Computed values

Compound; Symmetry; Functional; Remark; Enthalpy of mixing ΔH_mix from the I4/mcm end members Ta2B and Ta2P [meV/atom]
tetragonal Ta8B3P; P422; SCAN+rVV10; doubtful: it includes the strain energy of another functional's geometry; -39.13
tetragonal Ta4BP; I422; HSE06; doubtful: it includes the strain energy of another functional's geometry; -33.66